hybrid DFT (HSE06) run on monoclinic HfO2 (space group #14), complex formed by scandium on the hafnium site and barium on the hafnium site (remark: the host may rearrange around Ba_Hf–Sc_Hf(0); the host may rearrange around Ba_Hf(+1); a lower state of Ba_Hf(+1) may be missing) finished: E_bind (energy cost of separating the pair) for Ba_Hf^1+ + Sc_Hf^1- ⇌ (Ba_Hf-Sc_Hf)^0 = 0.98 eV
hybrid DFT (HSE06) run on C (space group Fd-3m), B on C's site next to interstitial H finished: E_bind (energy cost of separating the pair) for B_C^1- + H_i^1+ ⇌ (B_C-H_i)^0 = 2.60 eV, E_bind (energy cost of separating the pair) for B_C^1- + H_i^0 ⇌ (B_C-H_i)^1- = -0.08 eV, E_bind (energy cost of separating the pair) for B_C^1- + H_i^1- ⇌ (B_C-H_i)^2- = -1.17 eV
hybrid DFT (HSE06) run on monoclinic HfO4Zr (space group #7), complex formed by silicon on the hafnium site and lanthanum on the hafnium site, atomically ordered alloy finished: E_bind (energy cost of separating the pair) for La_Hf^1- + Si_Hf^1+ ⇌ (La_Hf-Si_Hf)^0 = 0.69 eV
DFT (r2SCAN) run on 4H-CSi (space group #186), complex formed by phosphorus on the carbon site and boron on the silicon site (remark: B_Si–P_C(0) can rearrange into a lower defect) finished: E_bind (energy cost of separating the pair) for B_Si^1- + P_C^1+ ⇌ (B_Si-P_C)^0 = 1.64 eV
DFT (r2SCAN) run on α-quartz O2Si (space group #154), complex formed by magnesium on the silicon site and carbon on the oxygen site (remark: C_O–Mg_Si(-3) may not be converged) finished: E_bind (energy cost of separating the pair) for C_O^1- + Mg_Si^2- ⇌ (C_O-Mg_Si)^3- = -1.91 eV
PBE0 run on monoclinic ZrO2 (space group P21/c), Si on Zr's site next to a vacancy of O finished: E_bind (energy cost of separating the pair) for Si_Zr^0 + V_O^2+ ⇌ (Si_Zr-V_O)^2+ = 1.12 eV, E_bind (energy cost of separating the pair) for Si_Zr^0 + V_O^0 ⇌ (Si_Zr-V_O)^0 = 0.73 eV, E_bind (energy cost of separating the pair) for Si_Zr^1- + V_O^0 ⇌ (Si_Zr-V_O)^1- = 0.94 eV
hybrid DFT (HSE06) run on Si, complex formed by a zinc substitutional and an arsenic substitutional finished: E_bind (energy cost of separating the pair) for As_Si^1+ + Zn_Si^0 ⇌ (As_Si-Zn_Si)^1+ = 0.71 eV, E_bind (energy cost of separating the pair) for As_Si^1+ + Zn_Si^1- ⇌ (As_Si-Zn_Si)^0 = 1.02 eV, E_bind (energy cost of separating the pair) for As_Si^1+ + Zn_Si^2- ⇌ (As_Si-Zn_Si)^1- = 1.32 eV
hybrid DFT (HSE06) run on cubic O3Y2, complex formed by an interstitial hydrogen atom and an oxygen-site vacancy (remark: the atom fills the vacancy) finished: E_bind (energy cost of separating the pair) for Fermi energy at mid-gap = 1.27 eV, E_bind (energy cost of separating the pair) for neutral pair from neutral constituents = 3.09 eV
DFT (r2SCAN) run on AlN, complex formed by hafnium on the aluminum site and hafnium on the aluminum site finished: E_bind (energy cost of separating the pair) for Hf_Al^1+ + Hf_Al^1+ ⇌ (Hf_Al-Hf_Al)^2+ = -0.56 eV, E_bind (energy cost of separating the pair) for Hf_Al^0 + Hf_Al^1+ ⇌ (Hf_Al-Hf_Al)^1+ = 0.75 eV, E_bind (energy cost of separating the pair) for Hf_Al^0 + Hf_Al^0 ⇌ (Hf_Al-Hf_Al)^0 = 1.24 eV, E_bind (energy cost of separating the pair) for Hf_Al^1- + Hf_Al^0 ⇌ (Hf_Al-Hf_Al)^1- = 1.62 eV, E_bind (energy cost of separating the pair) for Hf_Al^1- + Hf_Al^1- ⇌ (Hf_Al-Hf_Al)^2- = 1.43 eV
hybrid DFT (HSE06) run on bixbyite In2O3 (space group Ia-3), Al on In's site next to Si on In's site finished: E_bind (energy cost of separating the pair) for Al_In^1+ + Si_In^1+ ⇌ (Al_In-Si_In)^2+ = 0.52 eV, E_bind (energy cost of separating the pair) for Al_In^0 + Si_In^1+ ⇌ (Al_In-Si_In)^1+ = 0.17 eV
PBE0 run on β-Ga2O3 (space group #12), complex formed by a gallium-site vacancy and fluorine on the oxygen site (remark: the host may rearrange around v_Ga(-2); v_Ga can rearrange into a lower defect) finished: E_bind (energy cost of separating the pair) for F_O^1+ + V_Ga^2- ⇌ (F_O-V_Ga)^1- = 2.08 eV
PBE0 run on β-Si3N4 (space group P63/m), C on Si's site next to a vacancy of Si (remark: some electrons of C_Si–v_Si(-6) may be the host's own; C_Si–v_Si(-6) may not be converged; C_Si–v_Si can rearrange into a lower defect; v_Si(-4) may not be converged; v_Si can rearrange into a lower defect) finished: E_bind (energy cost of separating the pair) for C_Si^2- + V_Si^4- ⇌ (C_Si-V_Si)^6- = -1.19 eV
hybrid DFT (HSE06) run on α-Al2O3 (space group R-3c), Si on Al's site next to Zn on Al's site finished: E_bind (energy cost of separating the pair) for Si_Al^1+ + Zn_Al^1+ ⇌ (Si_Al-Zn_Al)^2+ = -0.16 eV, E_bind (energy cost of separating the pair) for Si_Al^1+ + Zn_Al^0 ⇌ (Si_Al-Zn_Al)^1+ = 0.16 eV, E_bind (energy cost of separating the pair) for Si_Al^1+ + Zn_Al^1- ⇌ (Si_Al-Zn_Al)^0 = 0.62 eV, E_bind (energy cost of separating the pair) for Si_Al^1- + Zn_Al^1- ⇌ (Si_Al-Zn_Al)^2- = -0.05 eV
hybrid DFT (HSE06) run on wurtzite ZnO (space group P63mc), Mg on Zn's site next to N on O's site finished: E_bind (energy cost of separating the pair) for Mg_Zn^0 + N_O^0 ⇌ (Mg_Zn-N_O)^0 = -0.17 eV, E_bind (energy cost of separating the pair) for Mg_Zn^0 + N_O^1- ⇌ (Mg_Zn-N_O)^1- = -0.34 eV
hybrid DFT (HSE06) run on GaN, complex formed by iron on the gallium site and boron on the gallium site finished: E_bind (energy cost of separating the pair) for B_Ga^1+ + Fe_Ga^0 ⇌ (B_Ga-Fe_Ga)^1+ = 0.22 eV, E_bind (energy cost of separating the pair) for B_Ga^0 + Fe_Ga^0 ⇌ (B_Ga-Fe_Ga)^0 = 0.03 eV, E_bind (energy cost of separating the pair) for B_Ga^0 + Fe_Ga^1- ⇌ (B_Ga-Fe_Ga)^1- = 0.19 eV